Simulation summary

Calculations on a two-dimensional crystal of ordered Ta0.25Nb0.75S2 with PBEsol (remark: doubtful: the cell and its end members may not have kept one structure) yield an E_mix (reference: TaS2 and NbS2 sheets of the same type) of -2.329 meV atom⁻¹.